1. Sc₃ZrO₆ [P2₁/m, no. 11], neutral scandium-site vacancy (V_Sc) (site 1 of 3), supercell of 40 atoms: HSEsol DOS within ~0.4 eV of EF 0.042 states/eV per atom
2. TiMoC [R3m], neutral Ti vacancy (site 1 of 2), 24-atom cell: TM DOS within ~0.4 eV of EF 0.713 states/eV per atom
3. PdNi2 [Immm]: r2SCAN meta-GGA DOS within ~0.4 eV of EF 1.174 states/eV per atom, spin polarisation near the Fermi level -76.53 %, max. atomic spin moment ms 0.853 μB
4. U2RuGa8 [P4/mmm]: DFT (PBEsol) (remark: not the ground state) DOS within ~0.4 eV of EF 1.178 states/eV per atom, spin polarisation near the Fermi level 35.64 %, max. atomic spin moment ms 1.488 μB
5. BaAl₂Ge₂ [I4/mmm, no. 139], gallium substitutional on germanium (Ga_Ge), substitution level 1/10: r2SCAN meta-GGA DOS within ~0.4 eV of EF 0.255 states/eV per atom
6. BaZnGe₃ [I4mm, no. 107]: PBEsol+D3(BJ) DOS within ~0.4 eV of EF 0.327 states/eV per atom
7. URuGa₅ [P4/mmm, no. 123], gold substitutional on ruthenium (Au_Ru), doped with 25% gold: DFT (PBEsol) (remark: not the ground state; doubtful) DOS within ~0.4 eV of EF 0.877 states/eV per atom, max. atomic spin moment ms 0.002 μB, spin polarisation near the Fermi level -0.37 %
8. AuCu₂Zn [P4/mmm, no. 123], indium substitutional on zinc (In_Zn), substitution level 1/8: DFT (PBEsol) DOS within ~0.4 eV of EF 0.307 states/eV per atom
9. ordered Ge₃.₅Si₂.₅C [R3m, no. 160], neutral germanium-site vacancy (V_Ge) (site 7 of 7), supercell of 42 atoms: r2SCAN meta-GGA DOS within ~0.4 eV of EF 0.171 states/eV per atom
10. RhCoAl₂ [Fm3̄m, no. 225], gallium substitutional on cobalt (Ga_Co), substitution level 1/8: r2SCAN meta-GGA DOS within ~0.4 eV of EF 0.458 states/eV per atom
11. Ta3Nb2C2N3 [P3m1]: r²SCAN+SOC DOS within ~0.4 eV of EF 0.431 states/eV per atom
12. NbRu₃Ni₂Al₄ [Amm2, no. 38], neutral aluminum-site vacancy (V_Al) (next to 6 Al, 2 Ni and 6 Ru), supercell of 40 atoms: r2SCAN meta-GGA DOS within ~0.4 eV of EF 0.415 states/eV per atom
13. TiCoSi [P31m, no. 157]: DFT-LDA DOS within ~0.4 eV of EF 0.719 states/eV per atom
14. Mg4Bi3 [I-43d], neutral Bi vacancy, 28-atom cell: DFT (PBEsol) DOS within ~0.4 eV of EF 0.323 states/eV per atom
15. Ba₃Ir₄In₄ [I4̄2m, no. 121], neutral iridium-site vacancy (V_Ir), supercell of 33 atoms: r2SCAN meta-GGA DOS within ~0.4 eV of EF 0.626 states/eV per atom
16. ZrTi₂AgN [P4/mmm, no. 123], neutral titanium on the silver site (Ti_Ag), supercell of 30 atoms: HSE06 hybrid DFT DOS within ~0.4 eV of EF 0.487 states/eV per atom
17. LaRhSn₅ [P4/mmm, no. 123]: HISS DOS within ~0.4 eV of EF 0.378 states/eV per atom
18. TiNbNi₂Si₄ [P4mm, no. 99], neutral nickel-site vacancy (V_Ni), supercell of 32 atoms: r2SCAN meta-GGA DOS within ~0.4 eV of EF 0.510 states/eV per atom, spin polarisation near the Fermi level -3.30 %, cell spin magnetic moment 2.797 μB, max. atomic spin moment ms 0.443 μB
19. ZrNi₂Si₂ [I4/mmm, no. 139], iridium substitutional on silicon (Ir_Si), substitution level 1/10: vdW-DF-C09 DOS within ~0.4 eV of EF 0.626 states/eV per atom
20. Sn₄S₅ [I4/m, no. 87], neutral sulfur-site vacancy (V_S) (5-fold site), supercell of 36 atoms: HISS DOS within ~0.4 eV of EF 0.029 states/eV per atom
21. Nb₇Au [P4/mmm, no. 123]: HSE03 DOS within ~0.4 eV of EF 0.751 states/eV per atom
22. LiZrAu₄ [F4̄3m, no. 216]: DFT (PBEsol) DOS within ~0.4 eV of EF 0.607 states/eV per atom
23. La₂Pt₂SbP [P3m1, no. 156]: HSE06 hybrid DFT DOS within ~0.4 eV of EF 0.313 states/eV per atom
24. rock-salt InTe, tantalum substitutional on indium (Ta_In), substitution level 1/16: AM05 DOS within ~0.4 eV of EF 0.439 states/eV per atom
25. Ti₆WIr₅ [Cmmm, no. 65], neutral iridium-site vacancy (V_Ir) (site 1 of 3), supercell of 36 atoms: HSE06 hybrid DFT DOS within ~0.4 eV of EF 0.426 states/eV per atom
26. Rh₂Ni₂AsP [P4mm, no. 99], antimony substitutional on arsenic (Sb_As), substitution level 1/4: HSE06 hybrid DFT DOS within ~0.4 eV of EF 0.116 states/eV per atom
27. L12 TiAl₃ [Pm3̄m, no. 221], molybdenum substitutional on aluminum (Mo_Al), substitution level 1/24: DFT (PBEsol) DOS within ~0.4 eV of EF 0.505 states/eV per atom
28. ordered AlP₀.₅As₀.₅ [C2/m, no. 12], germanium substitutional on phosphorus (Ge_P), substitution level 1/12: DFT-LDA DOS within ~0.4 eV of EF 0.251 states/eV per atom
29. ordered ZrIn₀.₅Al₀.₅ [I4/mmm, no. 139]: MS0 DOS within ~0.4 eV of EF 0.625 states/eV per atom
30. HfPt₄Se₉Te [P3m1, no. 156], neutral platinum-site vacancy (V_Pt) (site 2 of 4), supercell of 45 atoms: HISS DOS within ~0.4 eV of EF 0.201 states/eV per atom
31. Ga₆N₅As [Cm, no. 8]: DFT (PBEsol) DOS within ~0.4 eV of EF 0.046 states/eV per atom
32. Mn₂FeCoN₄ [I4̄, no. 82], zinc substitutional on manganese (Zn_Mn) (site 1 of 2), substitution level 1/8: HISS DOS within ~0.4 eV of EF 0.266 states/eV per atom